Calculated properties

Crystal	Case	Theory	Remark	Result
amorphous oxide of In and Ga in the atomic ratio 1:5	O atom (of those within 4 Å) whose 1s level changes most at an O vacancy holding two H (charge 0)	DFT (r2SCAN)	such values missed their lab check; a learned potential made the glass; some sites include a lasting rearrangement of the glass	size of the quadrupole coupling C_Q of ¹⁷O (mean over 8 sites) 3.83 MHz; size of the quadrupole coupling C_Q of ¹⁷O (lowest of 8 sites) 1.76 MHz; size of the quadrupole coupling C_Q of ¹⁷O (highest of 8 sites) 5.48 MHz; scatter (1σ) of the size of the quadrupole coupling C_Q of ¹⁷O (over 8 sites) 1.51 MHz
non-crystalline In–Ga–Zn oxide with [In]:[Ga]:[Zn] = 1:3:2	hydroxyl's O at interstitial H (charge +1)	LAK on r2SCAN geometries	such values missed their lab check; a learned potential made the glass; some sites include a lasting rearrangement of the glass	size of the quadrupole coupling C_Q of ¹⁷O (mean over 35 sites) 5.88 MHz; size of the quadrupole coupling C_Q of ¹⁷O (lowest of 35 sites) 3.07 MHz; size of the quadrupole coupling C_Q of ¹⁷O (highest of 35 sites) 8.39 MHz; scatter (1σ) of the size of the quadrupole coupling C_Q of ¹⁷O (over 35 sites) 1.14 MHz; size of the quadrupole coupling C_Q of ¹⁷O (mean over the 3 sites where it's bonded to 2 Ga) 6.59 MHz; size of the quadrupole coupling C_Q of ¹⁷O (mean over the 5 sites where it's bonded to 1 Ga and 1 Zn) 6.50 MHz
amorphous In-Ga-Zn oxide (In:Ga:Zn = 3:2:1)	hydroxyl's O at interstitial H (charge -1; with two electrons trapped on metals)	DFT (r2SCAN)	such values missed their lab check; a learned potential made the glass; most sites may ionize in a larger cell; some sites aren't minima in HSE06; some sites include a lasting rearrangement of the glass; most sites are probably less stable than at charge +1	size of the quadrupole coupling C_Q of ¹⁷O (mean over 32 sites) 5.50 MHz; size of the quadrupole coupling C_Q of ¹⁷O (lowest of 32 sites) 3.32 MHz; size of the quadrupole coupling C_Q of ¹⁷O (highest of 32 sites) 7.07 MHz; scatter (1σ) of the size of the quadrupole coupling C_Q of ¹⁷O (over 32 sites) 0.99 MHz; size of the quadrupole coupling C_Q of ¹⁷O (mean over the 9 sites where it's bonded to 2 In and 1 Ga) 5.33 MHz; size of the quadrupole coupling C_Q of ¹⁷O (mean over the 3 sites where it's bonded to 2 In and 1 Zn) 5.67 MHz